Calculated properties

Formula & Space group & Case & Theory & Remark & Result \\
\hline
AlBN2 & P3m1 & - & HSEsol & - & calculated band gap 5.5 eV \\
Ag5NiSn2 & Pmm2 & - & DFT (r2SCAN) & - & density of states within about 0.4 eV of the Fermi level 0.364 states/eV per atom \\
LaSbTe(100) surface & P4/nmm & 10.9 Å thick & DFT (PBE) & doubtful: it includes the strain energy of another functional's geometry & surface energy 0.8 J/m² \\
ZrSiC2(10-10) surface & P6_3mc & 5.7 Å thick & DFT-LDA & - & electron affinity 3.2 eV \\
Li2AgAlN2 & Pmn21 & (100) surface, 8.0 Å film & DFT (PBE) & doubtful: the cells may differ in a second way, such as a distortion that only some of them made, so their differences needn't come from the stated change & surface energy 0.6 J/m² \\
Ge2SSe & P2_1/m & - & WC & - & hole mass (harmonic mean over directions) 0.467 m_e \\
NbMo & - & (100) surface slab, ≈8 Å thick, Mo → Ta substitution at the outermost Mo sites & DFT (PBE) & doubtful & density of states within about 0.2 eV of the Fermi level 1.031 states/eV per atom \\
NbMoReS6 & Cm & - & PBE+D3(BJ) & - & volume 17 Å³ per atom \\